Calculated properties

Formula  System  Functional  Remark  Result
SiH3CH3* → SiH2CH3* + H* on Br-precovered, Si-terminated tetragonal MoSi2(112) (6.5 Br/nm²)  surface cell area 1.24 nm²  rev-vdW-DF2  this method missed its lab check on clean surfaces' barriers; the surface itself rearranges; the layer rearranges into a higher form than its reference, and a lower one may exist; the layer has a lower arrangement that the search missed  reverse activation barrier from the separately adsorbed products 1.21 eV
splitting of surface-bound CH3CH2OH into surface-bound CH2CH2OH and H on the rhodium (111) surface already carrying 1.9 cyclopentadienyl ligands per square nanometer  surface cell area 1.57 nm²  RPBE//rev-vdW-DF2  -  reverse activation barrier from the separately adsorbed products 0.63 eV
NbSi2(10-12) surface reaction CHC* → C2* + H* (Si-terminated slab, 11.7 at./nm² of preadsorbed Si)  surface cell area 1.53 nm²  rev-vdW-DF2  this method missed its lab check on clean surfaces' barriers; the surface itself rearranges; the layer rearranges into a lower form than its reference; the layer has a lower arrangement that the search missed; the barrier may be too high, as the path starts above the reactants' lowest state; a lower path, on which other bonds change too, may exist  reverse activation barrier from the separately adsorbed products 1.62 eV
dissociation of adsorbed SiH2I2 into SiHI2* and H* on Si-terminated Mo3Si(110) bearing 3.7 N(CH3)2 per nm²  surface cell area 1.35 nm²  RPBE//rev-vdW-DF2  the layer rearranges into a higher form than its reference, and a lower one may exist; the search may have missed a lower arrangement of the layer  reverse activation barrier from the separately adsorbed products 0.37 eV; transition-state destabilization relative to the clean surface, both energies referenced to the gas (positive = less stable) 1.60 eV
dissociation of adsorbed NiCl2 into adsorbed NiCl and Cl on Ni/Si-terminated NiSi(111) with 2.6 preadsorbed H atoms per nm²  surface cell area 1.16 nm²  optB88-vdW//rev-vdW-DF2  the same calculation in rev-vdW-DF2 missed its lab check on clean surfaces' barriers; the layer rearranges into a higher form than its reference, and a lower one may exist  reverse activation barrier from the separately adsorbed products 0.72 eV; transition-state energy referenced to the vapour-phase reactant -3.37 eV; transition-state destabilization relative to the clean surface, both energies referenced to the gas (positive = less stable) 0.45 eV
the reaction SiH2I2* → SiHI2* + H* on Si-terminated PtSi(011) (axes b < a < c) precovered with 15.8 Si per nm²  1.58 nm² cell  RPBE//rev-vdW-DF2  the surface itself rearranges; the layer rearranges into a lower form than its reference; an adsorbed state may be short-lived; the search may have missed a lower arrangement of the layer  reverse activation barrier from the separately adsorbed products 1.66 eV
dissociation of adsorbed H2O2 into adsorbed OOH and H on Ir(111) at an EtCp precoverage of 1.9 nm⁻²  surface cell area 1.61 nm²  RPBE//rev-vdW-DF2  an adsorbed state may be short-lived  reverse activation barrier from the separately adsorbed products 1.01 eV
reaction Al(N(CH3)2)* → Al* + N(CH3)2* on Al/Rh-terminated RhAl(110) precovered with 4.0 Cl per nm²  surface cell area 1.01 nm²  optB88-vdW//rev-vdW-DF2  the same calculation in rev-vdW-DF2 missed its lab check on clean surfaces' barriers; the layer rearranges into a higher form than its reference, and a lower one may exist; an adsorbed state may be short-lived; the barrier may be too high, as the path starts above the reactants' lowest state  reverse activation barrier from the separately adsorbed products 0.34 eV
reaction Al(CH3)3* → Al(CH3)2* + CH3* on Al-terminated γ-TiAl(110) precovered with 17.5 F per nm²  surface cell area 1.37 nm²  r²SCAN+rVV10//rev-vdW-DF2  the same calculation in rev-vdW-DF2 missed its lab check on clean surfaces' barriers; the surface itself rearranges; the layer rearranges into a lower form than its reference; the layer has a lower arrangement that the search missed; the barrier may be too high, as the path starts above the reactants' lowest state; the search may have missed a lower arrangement of the layer; may include a further rebuilding of the surface; the slab's lower magnetic state isn't used  reverse activation barrier from the separately adsorbed products 1.94 eV
dissociation of adsorbed SiH2I2 into adsorbed SiH2I and I on Co/Si-terminated CoSi(100) with 8.5 preadsorbed Cl atoms per nm²  surface cell area 1.17 nm²  optB88-vdW//rev-vdW-DF2  the same calculation in rev-vdW-DF2 missed its lab check on clean surfaces' barriers; the surface itself rearranges; the layer rearranges into a higher form than its reference, and a lower one may exist; the saddle has no imaginary mode on a rigid slab; the barrier may be too low, as DFT didn't follow the whole path  reverse activation barrier from the separately adsorbed products 0.93 eV
elementary step Si2H6* → 2 SiH3* over Ru(0001) in the presence of 2.5 coadsorbed acac ligands per nm²  1.59 nm² cell, acac: acetylacetonate  rev-vdW-DF2  this method missed its lab check on clean surfaces' barriers  reverse activation barrier from the separately adsorbed products 0.86 eV
the reaction Al(hfac)* → Al* + hfac* on Al-terminated θ-CuAl2(001) precovered with 8.2 F per nm²  1.83 nm² cell, hfac: hexafluoroacetylacetonate  optB88-vdW//rev-vdW-DF2  the same calculation in rev-vdW-DF2 missed its lab check on clean surfaces' barriers; the surface itself rearranges; the layer rearranges into a lower form than its reference; an adsorbed state may be short-lived; the barrier may be too high, as the path starts above the reactants' lowest state; the layer rearranges into a higher form than its reference, and a lower one may exist; may include a further rebuilding of the surface  reverse activation barrier from the separately adsorbed products 1.41 eV
reaction H2* → 2 H* on Al-terminated Al3Ta(110) precovered with 21.5 H per nm²  surface cell area 1.4 nm²  rev-vdW-DF2  this method missed its lab check on clean surfaces' barriers; the layer rearranges into a higher form than its reference, and a lower one may exist; the barrier may be too high, as the path starts above the reactants' lowest state; the layer is metastable; the products may have a lower form, or attract  reverse activation barrier from the separately adsorbed products 0.70 eV
the reaction HCHO* → CH2* + O* on Mo(110) precovered with 2.3 acac per nm²  1.75 nm² cell, acac: acetylacetonate  optB88-vdW//rev-vdW-DF2  the same calculation in rev-vdW-DF2 missed its lab check on clean surfaces' barriers; the layer rearranges into a lower form than its reference; the layer has a lower arrangement that the search missed  reverse activation barrier from the separately adsorbed products 2.18 eV
Si2H6* → SiH3SiH2* + H* on Si-terminated C54-TiSi2(111) with 5.9 I/nm² preadsorbed  surface cell area 1.36 nm²  optB88-vdW//rev-vdW-DF2  the same calculation in rev-vdW-DF2 missed its lab check on clean surfaces' barriers; the surface itself rearranges; the layer rearranges into a higher form than its reference, and a lower one may exist; the layer has a lower arrangement that the search missed  reverse activation barrier from the separately adsorbed products 0.81 eV
Cl elimination from adsorbed SiHCl3 to adsorbed SiHCl2 on Si-terminated RhSi(011) (MnP-type, lattice axes b < a < c) carrying 20.2 Rh/nm²  surface cell area 1.58 nm²  rev-vdW-DF2  this method missed its lab check on clean surfaces' barriers; the saddle is mainly another motion than the bond's breaking  reverse activation barrier from the separately adsorbed products 2.85 eV; transition-state energy referenced to the vapour-phase reactant -0.70 eV